Compound & Symmetry & Method & Average nearest-neighbor distance around H (CN = 4) [Å] \\
\hline
Cs4HFI2 & Cmmm & DFT (PBE) & 3.048 \\